First-principles data

With LAK on r2SCAN geometries, we obtain for an O atom (bonded to 3 In and 2 Zn; to 3 In and 1 Zn without the defect; 3.98 Å from the defect) at an O vacancy (charge +2; the missing O was bonded to 2 In and 1 Zn; nearest metals In at 2.0 Å, In at 2.1 Å, Zn at 2.3 Å, Ga at 3.1 Å and Zn at 3.2 Å) in InGaZnO4 in a low-density amorphous state at 5.24 g/cm³ (remark: such values missed their lab check; a learned potential made the glass; includes a lasting rearrangement of the glass) a quadrupole coupling C_Q of ¹⁷O of -0.58 MHz.